* ordered MnSi0.25Ge0.75 [R3]: HSE06 hybrid DFT (remark: doubtful: it includes the strain energy of another functional's geometry) energy of mixing from MnSi and MnGe in the P213 structure 54.50 meV/atom